Computed values

formula	case	method	remark	C_Q (e²qQ/h) of ¹⁷O [MHz]
amorphous InGaZnO4 of low density (5.24 g/cm³)	O atom (bonded to 3 In and 1 Zn; 3.22 Å from the defect) at an O vacancy holding one H (charge +1; as H on metal; the missing O was bonded to 2 In and 1 Ga; nearest metals Ga at 1.8 Å, In at 2.3 Å, In at 2.4 Å, Ga at 3.3 Å and In at 3.4 Å)	LAK on r2SCAN geometries	such values missed their lab check; a learned potential made the glass; the sign means little, as η is near 1	-2.28